* Mg3 O2 Se1 in Cmc2_1: r2SCAN meta-GGA (remark: doubtful: the cell and its end members may not have kept one structure) MgSe–MgO mixing energy (P63mc endmembers as reference) 44.88 meV atom⁻¹
* Cu1 Ti1 Zr2 in P4/mmm: DFT (PBEsol) formation energy from the elements -0.08 eV per atom
* Ag1 B1 O4 Pb1 in I-4: r²SCAN+rVV10 (remark: doubtful: it includes the strain energy of another functional's geometry) formation energy from the elements -1.32 eV per atom
* Mg2Cd3ZnSe6 in C222: DD-RSH-CAM calculated lowest direct bandgap 2.847 eV
* Cd1 Mg2 Pt1 Sr1 in I4mm, in the SrMg2PtIn lattice: r²SCAN+SOC N(E) within ~0.2 eV of E_F 0.470 states/eV per atom
* Au3 Rb1 Si1 in R3m, (11-20) biaxial strain, ε = +1.5%: r2SCAN meta-GGA mean atomic volume 23.8 A^3/atom
* LiCuGa2Se4 in I-4, +1.5% uniaxial strain along [110], other dimensions held: HSE06 hybrid DFT calculated band gap 2.04 eV
* NbVW in P3m1: DFT-LDA N(E) within ~0.2 eV of E_F 1.121 states/eV per atom, mean Fermi velocity ⟨v_F⟩ 3.780 10⁵ m/s
* Al1 As3 Ga4 N2 in C2, external pressure of 8 GPa: r2SCAN meta-GGA lowest zone-center optical phonon frequency (negative if imaginary) 109.8 1/cm
* A15 Mo3Sn, (110) biaxial strain, ε = -0.8%: HISS N(E) within ~0.2 eV of E_F 0.458 states/eV per atom, energy relative to the unstrained structure 2.948 meV atom⁻¹, average in-plane normal stress (+ tensile, − compressive) -3.683 GPa
* Ca1 O6 Si1 Te1 in P-6c2: r²SCAN+D3(BJ)-ATM electron band mass 0.58 mₑ
* Ba2 Cu2 Hf1 S4 Se1 in C2/m: WC (remark: doubtful: it includes the strain energy of another functional's geometry) formation energy from the elements -1.53 eV per atom